formula & space group & system & method & calculated lowest dipole-allowed excitonic transition energy (using the G_0W_0 gap) [eV] \\
\hline
SiNH2F3 & C222_1 & gap: G0W0 & the Bethe-Salpeter equation (on r2SCAN's bands, from G0W0's gap) & 10.22 \\
Ba2InO3Cl & P4/nmm & - & the Bethe-Salpeter equation (on r2SCAN's bands, from G0W0's gap) & 4.27 \\
Li2GeSiO5 & Cm & gap: G0W0 & the Bethe-Salpeter equation (on r2SCAN's bands, from G0W0's gap) & 6.06 \\
In2Ba3O5Cl2 & I2_13 & gap: G0W0 & the Bethe-Salpeter equation (on r2SCAN's bands, from G0W0's gap) & 4.44 \\
Cs2P2S6 & Immm & gap: G0W0 & the Bethe-Salpeter equation (on r2SCAN's bands, from G0W0's gap) & 3.69 \\
Li9NS3 & Pm-3m & - & the Bethe-Salpeter equation (on r2SCAN's bands, from G0W0's gap) & 4.01 \\
Ca2LiNS & P4/mmm & gap: G0W0 & the Bethe-Salpeter equation (on r2SCAN's bands, from G0W0's gap) & 2.45 \\
YInB2O6 & R-3 & - & the Bethe-Salpeter equation (on r2SCAN's bands, from G0W0's gap) & 6.66 \\